DFT results

an adlayer of dmbd on Al/Ru-terminated RuAl(110) (1.77 nm² cell, dmbd: 2,3-dimethylbutadiene) was studied in RPBE//rev-vdW-DF2 (remark: not checked against measurements; at best metastable in rev-vdW-DF2; a forced packing, past saturation), where its integral adsorption energy per adsorbate at 4.5 nm⁻² (negative if bound) equals 1.73 eV.

Within r²SCAN+rVV10//rev-vdW-DF2, an adlayer of iPr-dad on Al-terminated NiAl(100) (1.49 nm² cell, iPr-dad: 1,4-diisopropyl-1,4-diazabutadiene) (remark: not checked against measurements) is found to have an integral adsorption energy per adsorbate at 0.7 nm⁻² (negative if bound) of -4.37 eV, an integral adsorption energy per adsorbate at 1.3 nm⁻² (negative if bound) of -4.34 eV and an integral adsorption energy per adsorbate at 2.0 nm⁻² (negative if bound) of -3.93 eV.

adsorbed NH₃ on the (100) surface of rhodium (1.16 nm² of surface per periodic cell) was studied in RPBE//rev-vdW-DF2, where its integral adsorption energy per adsorbate at 0.9 nm⁻² (negative if bound) equals -0.64 eV, its integral adsorption energy per adsorbate at 3.4 nm⁻² (negative if bound) equals -0.45 eV, its integral adsorption energy per adsorbate at 5.2 nm⁻² (negative if bound) equals -0.28 eV and its integral adsorption energy per adsorbate at 6.9 nm⁻² (negative if bound) equals -0.13 eV.

adsorbed CH₂CHCHCH₂ on the (100) surface of iridium (1.19 nm² of surface per periodic cell) was studied in r²SCAN+rVV10//rev-vdW-DF2, where its integral adsorption energy per adsorbate at 0.8 nm⁻² (negative if bound) equals -3.48 eV, its integral adsorption energy per adsorbate at 1.7 nm⁻² (negative if bound) equals -3.44 eV, its integral adsorption energy per adsorbate at 2.5 nm⁻² (negative if bound) equals -3.33 eV and its integral adsorption energy per adsorbate at 3.4 nm⁻² (negative if bound) equals -3.26 eV.